[PET-MAD-S 1.6 (machine-learned potential)] Al2CuNi [Imm2], +1% uniaxial strain along [001]: volume = 12.8 Å³ per atom